Simulation summary

compound	symmetry	system	method	ionization potential [eV]
MgSn$_4$Te$_5$ (11$\bar{2}$0) surface	R$\bar{3}$m	film thickness 8.8 Å	r²SCAN	4.95